First-principles data

When CdHg3S4 (P-43m, No. 215) ((110) biaxial strain, ε = -1.5%) is calculated with TM, the energy difference ΔE with respect to the unstrained lattice is 1.744 meV atom⁻¹ and the mean biaxial stress (tension positive) is -0.617 GPa.